* SnTiF6 in C2/c, neutral Sn-on-Ti antisite, 48-atom cell, from the pure elements: WC (remark: doubtful: it includes the strain energy of another functional's geometry) formation energy 5.62 eV
* CaBiS₂Br(100) in C2/m, t_film = 13.2 Å: LDA theoretical smallest direct gap 1.236 eV